Computed values

## fluorinated anatase TiO2 (101) with 5.2 terminal F per nm² plus 5.2 bridging F per nm², surface Ti atom (bonded to 2 F and 4 O, and to O of the adsorbate; 1.5 Å below the adsorbate-free surface's top heavy atom) beside intact adsorbed EtOH, θ = 0.86 nm⁻²
HSE06 ΔSCF on r2SCAN+rVV10 geometries results
remark: its lab check passed, but had no case like this; less sure, as electrons probably drifted into a level that the hole pulls down; less sure for a transition metal in a compound
Ti 2p3/2 binding energy shift relative to the substrate peak: 0.67 eV